When orthorhombic Pd5Ag3(110) [Fmmm] (11.4 Å thin film) is calculated with HSE06 hybrid DFT, the work function Φ is 5.0 eV.
We ran DFT-LDA on tetragonal MgIr2O6(001) [P42/mnm] (18.5 Å thin film) and found that its work function Φ is 6.0 eV.
When hexagonal Ti2CSb(10-10) [P63/mmc] (13.9 Å thin film) is calculated with GGA-PBEsol, the work function Φ is 3.4 eV.
We ran r2SCAN meta-GGA on tetragonal TiVC(100) [I-4m2] (6.2 Å thin film) and found that its work function Φ is 3.8 eV.
We ran EV93 on tetragonal CrIr5(110) [P4/mmm] (3.8 Å thin film) and found that its work function Φ is 4.8 eV.
When a (100)-oriented film of Ta4Mo (~11 Å thick ({210} of the parent cubic lattice)) is calculated with HISS, the work function Φ is 4.1 eV.
We ran r2SCAN+D3(BJ)-ATM on tetragonal Rh2AgGa2(100) [P4/mbm] (7.1 Å thin film) and found that its work function Φ is 4.5 eV.
We ran r2SCAN meta-GGA on the (100) surface of CaNiCN [P4/nmm] (5.1 Å film) and found that its work function Φ is 3.0 eV.
We ran vdW-DF-C09 on rhombohedral Ca4La(11-20) [R-3m] (5.7 Å thin film) and found that its work function Φ is 1.6 eV.
When the (110) surface of Fe5CoNi4 [P4/m] (7.9 Å film) is calculated with r2SCAN+rVV10, the work function Φ is 4.2 eV.
We ran DFT-LDA on a (0001)-oriented film of Pt2Cu (approximately 13 Å thick) and found that its work function Φ is 6.0 eV.
When tetragonal LaPt2SnP(110) [P4/nmm] (4.5 Å thin film) is calculated with GGA-PBEsol, the work function Φ is 4.1 eV.